Calculated properties

[LC-ωPBE-D3(BJ)/SMD//B3LYP-D4] HF2⁻ attack on Si(OH)3-OH in aqueous solution with Si–O bond cleavage, 1 further explicit water, etchant at 1 mol/L, associative path (remark: this method missed its lab check; the change with temperature is unreliable; with so few waters the separated reactants lie too high, so the etchant seems too reactive): log10 of the Eyring rate per bond in s⁻¹ (80 °C, 1 mol/L of etchant) = 5.0
[ωB97M-V/C-PCM//B3LYP-D4] the aqueous oxidation of the Ge-Si bond of GeH2(SiH3)-SiH3 (a cluster model of SiGe) by H2O2 with F⁻, 3 further explicit waters, etchant at 1 mol/L, its parts already together, multistep oxidation (remark: this method missed its lab check; the change with temperature is unreliable; ωB97M-V's barriers for Ge and SiGe are far above those from measured etch rates): log10 of the Eyring rate per bond in s⁻¹ (80 °C, 1 mol/L of preassociated etchant) = -1.8
[r2SCAN-D4/SMD//B3LYP-D4] attack of aqueous F⁻ that breaks the Si–Si bond of the SiGe cluster model Si(GeH3)2(OH)-SiH3, 3 further explicit waters, etchant at 1 mol/L, associative path (remark: this method missed its lab check; the change with temperature is unreliable): log10 of the Eyring rate per bond in s⁻¹ (80 °C, 1 mol/L of etchant) = 0.7
[r2SCAN-D4/SMD//B3LYP-D4] Si–O bond scission in aqueous Si(OSiH3)(OH)2-OSiH3, a molecular model of SiO2, by H2O with the aid of H2SO4, 3 further explicit waters, etchant at 1 mol/L, its parts already together, associative path (remark: this method missed its lab check; the change with temperature is unreliable): log10 of the Eyring rate per bond in s⁻¹ (80 °C, 1 mol/L of preassociated etchant) = 0.8, log10 of the Eyring rate per bond in s⁻¹ (160 °C, 1 mol/L of preassociated etchant) = 1.2
[LC-ωPBE-D3(BJ)/SMD//B3LYP-D4] aqueous-phase scission of the silicon–oxygen bond in Si(OSiH3)2(OCH3)-OSiH3 (a molecular model for SiO2) by HF, 3 further explicit waters, etchant at 1 mol/L, associative path (remark: this method missed its lab check; the change with temperature is unreliable): log10 of the Eyring rate per bond in s⁻¹ (80 °C, 1 mol/L of etchant) = 0.9
[ωB97M-V/C-PCM//B3LYP-D4] scission of the Si-N bond of Si(NH2)F2-N(SiH3)2 (a Si3N4 model cluster) by HF2⁻ in aqueous solution, 3 further explicit waters, etchant at 1 mol/L, associative path (remark: this method missed its lab check; the change with temperature is unreliable; probably overstates the barrier, as another protonated group would leave first; ωB97M-V's Si-N barriers are far below those from measured etch rates): log10 of the Eyring rate per bond in s⁻¹ (80 °C, 1 mol/L of etchant) = 2.8
[LC-ωPBE-D3(BJ)/SMD//B3LYP-D4] aqueous oxidation of the Si-Ge bond of Si(GeH3)(OH)2-GeH3 (a cluster model of SiGe) by peracetic acid with HF, 3 further explicit waters, etchant at 1 mol/L, its parts already together, multistep oxidation (remark: this method missed its lab check; the change with temperature is unreliable; ωB97M-V's barriers for Ge and SiGe are far above those from measured etch rates): log10 of the Eyring rate per bond in s⁻¹ (80 °C, 1 mol/L of preassociated etchant) = -3.2
[LC-ωPBE-D3(BJ)/SMD//B3LYP-D4] wet-etch step in which aqueous HF2⁻ breaks the Ge-Si bond of the SiGe cluster model Ge(SiH3)(OH)2-SiH3, 2 further explicit waters, etchant at 1 mol/L, associative path (remark: this method missed its lab check; the change with temperature is unreliable; ωB97M-V's barriers for Ge and SiGe are far above those from measured etch rates): log10 of the Eyring rate per bond in s⁻¹ (80 °C, 1 mol/L of etchant) = -10.5
[PBE0-D3(BJ)/SMD//B3LYP-D4] Si-Ge bond oxidation in an aqueous medium with HO2⁻ as the oxidant (SiGe represented by a Si(GeH3)(OH)2-GeH3 cluster), 3 further explicit waters, etchant at 1 mol/L, multistep oxidation (remark: this method missed its lab check; the change with temperature is unreliable; ωB97M-V's barriers for Ge and SiGe are far above those from measured etch rates): log10 of the Eyring rate per bond in s⁻¹ (80 °C, 1 mol/L of etchant) = 6.2
[r2SCAN-D4/SMD//B3LYP-D4] Si(GeH3)2(OH)-H + HF2⁻ (aqueous Si-H cleavage, SiGe cluster model), 3 further explicit waters, etchant at 1 mol/L, associative path (remark: this method missed its lab check; the change with temperature is unreliable): log10 of the Eyring rate per bond in s⁻¹ (80 °C, 1 mol/L of etchant) = 4.3
[ωB97M-V/C-PCM//B3LYP-D4] oxidation of the Si-Si bond in the silicon cluster model Si(SiH3)(OH)2-SiH3 by aqueous H2O2/NH3, 3 further explicit waters, etchant at 1 mol/L, its parts already together, multistep oxidation (remark: this method missed its lab check; the change with temperature is unreliable): log10 of the Eyring rate per bond in s⁻¹ (80 °C, 1 mol/L of preassociated etchant) = 3.1
[PBE0-D3(BJ)/SMD//B3LYP-D4] acid hydrolysis of the Ga–As bond in the GaAs cluster model Ga(OH)2(H2O)-AsH2 by aqueous H3O⁺, 2 further explicit waters, etchant at 1 mol/L, hydrolysis (remark: this method missed its lab check; the change with temperature is unreliable; the metal has fewer neighbors than in many solids, so may react far more easily than its film; the metal may hold too few waters; ωB97M-V's barriers on metals are below measured ones): log10 of the Eyring rate per bond in s⁻¹ (80 °C, 1 mol/L of etchant) = 3.6, log10 of the Eyring rate per bond in s⁻¹ (160 °C, 1 mol/L of etchant) = 5.3